An I atom (bonded to 3 Ru of the surface; one of 3 alike) of reacted TiI4 (split into ITi (on O and Ru) and 3 × I (on Ru)) on Ru(0001), with a quarter layer of O in hcp hollows (2×2) (coverage 0.99 per nm²) was studied in r²SCAN on r²SCAN+rVV10 geometries (remark: other products may be lower), where its Bader charge of I (ground state) equals -0.06 e, its Bader charge of I (with the core hole, counting its charge) equals 0.15 e, its adsorbate's gain of Bader electrons with the core hole (which overstates the charge transfer) equals 0.84 and its range of the initial-state I 3d5/2 shifts over the like atoms (highest less lowest) equals 0.46 eV.
An I atom (no bond to the surface; accepting 3 H bonds from O) of reacted SiI4 (split into I3Si (on O) and I (with no bond to the surface)) on amorphous Al2O3 surface with OH at an areal density of 7.2 nm⁻² (adsorbed at an areal density of 0.90/nm²) was studied in r²SCAN on r²SCAN+rVV10 geometries (remark: one small patch, and a learned potential made the glass; the surface is metastable, as it has a lower form; other products may be lower), where its Bader charge of I (ground state) equals -0.67 e, its Bader charge of I (with the core hole, counting its charge) equals 0.09 e and its adsorbate's gain of Bader electrons with the core hole (which overstates the charge transfer) equals 0.19.